At the r2SCAN level, 119Sn Mössbauer spectroscopy of Zr$_{4}$Ti$_{2}$Sn$_{3}$C$_{3}$ (C2/c) shows a mean IS (vs. CaSnO$_{3}$ or SnO$_{2}$) of 2.06 mm/s.
At the r²SCAN + SOC level, C$_{4}$H$_{5}$O$_{2}$N$_{3}$ (P2$_{1}$) shows a valence-band spin splitting Δ$_{v}$ of 0.00 meV and a conduction-band spin splitting of 0.00 meV.